α-cristobalite SiO<sub>2</sub>(101) with a single-silanol density of 4.9 nm⁻², band of the skeletal bend at N bonded to two C and Hf (mixed with the skeletal bend at Hf bonded to three N and two O; the 2nd highest in wavenumber of 3 such; 2 modes per cell) at the reacting site after the step O-H* + Hf(NEt2)4 → O-Hf(NEt2)3* + HNEt2, 1.6 nm² surface cell by rev-vdW-DF2 (remark: such values missed their lab check in r2SCAN+rVV10; the product may have lower forms; less sure, as it couples to atoms that were held) → intensity-weighted average harmonic wavenumber 469 1/cm
cleavage of AlI<sub>3</sub>* into AlI<sub>2</sub>* and I* on NiAl(110) with Al/Ni termination and 3.7 preadsorbed Cp per nm², supercell area of 1.64 nm² by harmonic transition-state theory on RPBE//rev-vdW-DF2 (remark: an adsorbed state may be short-lived; it may split as it lands; the barrier may be too high, as the path starts above the reactants' lowest state; the saddle has no imaginary mode on a rigid slab; may be too fast, as any rise to the separated fragments isn't counted) → log10 of the forward rate constant in s⁻¹ at 200 °C -7.4, log10 of the forward rate constant in s⁻¹ at 300 °C -3.9, log10 of the forward rate constant in s⁻¹ at 400 °C -1.5
hydroxyl-covered (0001) face of alpha-Al<sub>2</sub>O<sub>3</sub> with 15.3 bridged OH groups/nm², band of the umbrella of CH3 bonded to Si (3 modes per cell) at the reacting site before the step O-SiMe3* + AlMe3 → O-AlMe2* + SiMe4 (earlier: SiMe3(NMe2) binds at O-H and loses NMe2 as HNMe2), 1.4 nm² surface cell by rev-vdW-DF2 (remark: not checked against measurements) → out-of-plane IR intensity per cell 28 km/mol
amorphous Si2N2O with 1.7 NH2, 3.4 OH and 3.4 NH per nm², etch step (*N)(*O)2SiF + HF(g) + H2O(g) → (*N)(*O)SiF2 + *OH + H2O(g) (HF breaking the Si-O back bond, with H2O as the proton's relay), at the Si that starts bonded to F at 1.59, O at 1.62, O at 1.62 and N at 1.70 Å, whose 1.62 Å bond breaks, 1.18 nm² cell by rev-vdW-DF2//r2SCAN+rVV10 (remark: r2SCAN+rVV10 missed its lab check on barriers; a higher saddle may lie on the way; a lower path may exist; its edge-sharing tetrahedra may be unusually reactive; one patch of a glass that a learned potential made; one site of one small amorphous model; the surface is metastable, as it has a lower form) → E<sub>act</sub> (adsorbed reactants → TS) 2.09 eV, E(TS) − E(separated reactants) 0.61 eV, reverse barrier height measured from the adsorbed product state 1.25 eV
an extra Fe atom in amorphous HfO2, charge +2, mean over cells by r2SCAN meta-GGA (remark: not checked against measurements; a learned potential made the glass; a lower path may be missing) → activation barrier for moving 10 Å from the ground-state site 2.69 eV
Os2Al3 (space group I4/mmm), free-standing 1.34 nm diameter [100] nanowire, 32 atoms per repeat, as Al19Os13 by r2SCAN meta-GGA (remark: magnetic here, unlike the bulk, perhaps spuriously; functionals differ widely on its moments; its moments gain little, and may vanish with more k-points) → Fermi-level DOS per atom 0.392 states/(eV atom)
clean (110) surface of InP, surface In atom (bonded to 3 P, and to O of the adsorbate; 0.5 Å below the adsorbate-free surface's top heavy atom) beside intact adsorbed H2O, adsorbed at an areal density of 0.68/nm² by HSE06 ΔSCF on r2SCAN+rVV10 geometries (remark: its lab check passed, but had no case like this) → In 3d5/2 binding energy shift relative to the substrate peak 0.15 eV
reaction chd* → cyclo[CH<sub>2</sub>CHCHCHCHCH]* + H* on Ru(0001) precovered with 7.9 CO per nm², 1.02 nm² cell, chd: 1,3-cyclohexadiene by RPBE//rev-vdW-DF2 → E<sub>TS</sub>(covered) − E<sub>TS</sub>(clean), both relative to the gas phase 2.16 eV
the gas-phase dissociation InMe2Ph → InMePh + CH3 by CCSD(T)//ωB97X-D3(BJ) (remark: not checked against measurements) → bond cleavage energy at 0 K 2.76 eV
the aqueous cleavage of the Si-O bond of Si(C(CH3)3)(CH3)2-OSiH3 (a cluster model of a silylated oxide or low-k film) by HF with H3O⁺, 3 further explicit waters, etchant at 1 mol/L, its parts already together, direct path with no adduct by r2SCAN-D4/SMD//B3LYP-D4 (remark: this method missed its lab check) → free energy of the pre-reaction complex with respect to the isolated reactants at 25 °C 21.4 kJ/mol, transition-state free energy at 25 °C for silicon–fluorine bond formation, silicon–oxygen bond cleavage and 3 hydrogen transfers, referenced to infinitely separated reactants 107.7 kJ/mol, Gibbs energy ΔG of the post-reactive complex relative to the reactants at infinite separation (25 °C) 11.7 kJ/mol
a-InGaZnO<sub>4</sub> (6.9 OH/nm²), band of the bend of OH bonded to Ga and W (mixed with the symmetric Ga-O stretch of OH bonded to Ga and W; the 2nd highest in wavenumber of 3 such; one mode per cell) at the reacting site after the step O-WF5* + H2O → O-WF4(OH)* + HF (earlier: WF6 binds at O-H and loses F as HF), 1.2 nm² surface cell by rev-vdW-DF2 (remark: such values missed their lab check in r2SCAN+rVV10; one small patch, and a learned potential made the glass; the product may have lower forms) → harmonic frequency 676 1/cm
reaction of [CrO<sub>2</sub>(OH)<sub>2</sub>] with C<sub>2</sub>H<sub>4</sub>O<sub>2</sub> in water to give [CrO<sub>3</sub>(C<sub>2</sub>H<sub>4</sub>O<sub>2</sub>)] and H<sub>2</sub>O, ligand, in any protonation state: acetate by ωB97M-V/SMD//B3LYP-D4 with 12 explicit outer waters plus a DLPNO-CCSD(T) correction found without them (remark: not checked against measurements, and ωB97M-V/SMD's mean absolute error on binding constants is 2.5 log units; a large T1 diagnostic; a species often fell apart among outer waters; a species may have a lower form) → log K<sub>eq</sub> at 25 °C -3.4
a-In–Ga–Zn–O with cation ratio In:Ga:Zn = 1:2:1, O atom (bonded to 2 Ga and 1 Zn; 2.89 Å from the defect) at an O vacancy (charge 0; the missing O was bonded to 1 In and 2 Ga; nearest metals Ga at 1.4 Å, Ga at 1.5 Å, In at 3.3 Å, In at 3.4 Å and Ga at 3.5 Å) by r2SCAN meta-GGA (remark: not checked against measurements; a learned potential made the glass; includes a lasting rearrangement of the glass; with the core hole its sign may differ) → initial-state ΔBE(O 1s) vs. the O mean in the defect-free film -0.40 eV, initial-state ΔBE(O 1s) vs. the same atom without the defect -0.06 eV
a-In–Ga–Zn–O with cation ratio In:Ga:Zn = 3:1:1, O atom (bonded to 2 In and 1 Ga; 3.35 Å from the defect) at interstitial H (charge +1; as a hydroxyl; nearest metals In at 2.6 Å, Ga at 2.7 Å, In at 2.7 Å, In at 2.8 Å and In at 2.8 Å) by LAK on r2SCAN geometries (remark: such values missed their lab check; a learned potential made the glass) → nuclear quadrupole coupling constant C_Q of ¹⁷O 5.51 MHz
isolated slab with 6 metal-atom layers built from bulk ferroelectric Pca21 ZrO<sub>2</sub> in the (010) orientation, polar axis: c, adsorbed H<sub>2</sub>O: 3 per face, cell area: 27 Å² by r2SCAN+rVV10 (remark: this method missed its lab check; the bare film is only metastable) → ΔE<sub>ads</sub> per H<sub>2</sub>O vs. the bare slab (exothermic if negative) -1.469 eV
zirconium(III) nitride (ZrN) (space group Fm-3m), lanthanum diffusion via vacancies, substitutional on the Zr site, paired with a Zr vacancy, chemical potentials limited by the elemental phases or spontaneous vacancy formation, competing compounds neglected by r2SCAN meta-GGA (remark: this method missed its lab check; diffusion in real samples may be far faster) → activation energy of diffusion with equilibrium vacancies, Zr-rich 6.35 eV, activation energy of diffusion with equilibrium vacancies, N-rich 4.14 eV
1:1 reaction of aqueous [WO<sub>4</sub>]²⁻ with dissolved C<sub>6</sub>H<sub>5</sub>NO<sub>2</sub> yielding [WO<sub>3</sub>(C<sub>6</sub>H<sub>4</sub>NO<sub>2</sub>)(OH)]²⁻, ligand, in any protonation state: picolinate by ωB97M-V/SMD//B3LYP-D4 with 12 explicit outer waters plus a DLPNO-CCSD(T) correction found without them (remark: not checked against measurements, and ωB97M-V/SMD's mean absolute error on binding constants is 2.5 log units) → log K<sub>eq</sub> at 25 °C 4.9
tantalum monophosphide (TaP) (space group I4<sub>1</sub>md), freestanding 0.57 nm thick membrane with (001) surface orientation, made, non-symmetric slab, 4 layers of atoms, tantalum-terminated upper face decorated with ordered oxygen adatoms (9 nm⁻²), at 300 K, current parallel to the more resistive <100> axis in the film plane by RPBE on rescaled r2SCAN geometries (remark: not checked against measurements) → ballistic Landauer conductance per unit width at μ − E<sub>F</sub> = -0.2 eV 2.91 G₀/nm, ballistic Landauer conductance per unit width at μ − E<sub>F</sub> = -0.1 eV 2.84 G₀/nm, ballistic Landauer conductance per unit width at μ − E<sub>F</sub> = +0.1 eV 3.03 G₀/nm, ballistic Landauer conductance per unit width at μ − E<sub>F</sub> = +0.2 eV 3.16 G₀/nm
an α-In2Se3-type monolayer of Ga2S3, at -2% biaxial strain, in a form with both metals fourfold, on the polar form's lattice by r2SCAN meta-GGA (remark: not checked against measurements) → energy measured from that of the polar configuration 112.93 meV per 5-atom cell
hexagonal lanthanum sesquioxide, silicon–oxygen complex (Si<sub>La</sub>–O<sub>i</sub>), charge 0, spin 1/2, about C1 symmetry, nucleus: Si with 4 O at 1.65 to 1.66 Å, part of the defect, 3.07 Å from the atom with the most spin by r2SCAN on HSE06 geometries (remark: this charge is never the stable one) → ∫(ρ↑ − ρ↓) dV over the atom's Voronoi cell -0.002 electrons
thermal ALD of MoSi2 on Si-terminated tetragonal MoSi2(112) from Mo(N(CH3)2)4, then SiHCl3, then H2, doses: 10 Pa for 2 s then 100 Pa for 10 s then 100 Pa for 10 s, with 5 s purges by a mean-field microkinetic model on r2SCAN+rVV10//rev-vdW-DF2 (worse than guessing on published processes) (remark: this model missed its lab check; growth from the precursor alone may be false; the model has no sink for the precursor's carbon, so any that stays limits growth; unlimited, CVD-like growth from an endless supply of gas, off the film's composition, with solid Mo2C favoured) → net growth per cycle (GPC) of Mo at 300 °C 12 atoms/nm²
chlorinated m-HfO<sub>2</sub>(-111) with 2.3 terminal Cl and 6.9 bridging Cl per nm², recoil ejection of O from the surface, 50° off-normal (outward) kick at a random open azimuth on the O atom 2.20 Å under the highest atom, 3-fold O-Hf bonded to the surface, 1.31 nm² surface cell at 0 K by r2SCAN meta-GGA (remark: not checked against measurements) → single-point removal energy of neutral O with no geometry optimization 9.23 eV
zirconium(IV) silicate (ZrSiO<sub>4</sub>) (space group I4<sub>1</sub>/amd), yttrium–vacancy complex (Y<sub>Zr</sub>–V<sub>O</sub>), in the q = +1 charge state by r2SCAN meta-GGA (remark: such values missed their lab check) → defect-induced change in the 1s binding energy of one oxygen atom 2.1 Å from the center of the defect (initial-state model, relative to the perfect crystal) 0.22 eV, initial-state O 1s core-level binding-energy shift relative to the perfect crystal (single atom 2.4 Å from the defect center, lower value of the 2 inequivalent sites at that distance) -0.20 eV, initial-state ΔE<sub>B</sub>(O 1s) w.r.t. perfect crystal (avg. of 2 atoms at r = 2.4 Å from defect center, higher-valued of 2 site types at this r) -0.05 eV, defect-induced change in the 1s binding energy of one oxygen atom 2.5 Å from the center of the defect (initial-state model, relative to the perfect crystal) -0.24 eV, defect-induced change in the 2p binding energy of one silicon atom 3.0 Å from the center of the defect (initial-state model, relative to the perfect crystal) 0.11 eV, O 1s binding-energy shift from the defect-free crystal in the initial-state approximation (average of 2 atoms 3.2 Å from the defect center) -0.09 eV
the reaction CH3NC(CH3)O* + O* → CH3C(O)NCH2* + OH* on Cu(111) by rev-vdW-DF2 (remark: not checked against measurements) → ΔE<sub>rxn</sub> (species adsorbed separately) 0.18 eV